Simulation summary

| formula | space group | system | theory | energy of substitution [eV] |
|---|---|---|---|---|
| ScSbNi2O6 | R3 | Ge substituting for Ni (site 2 of 2), 1 in 8 | PBEsol | 0.48 |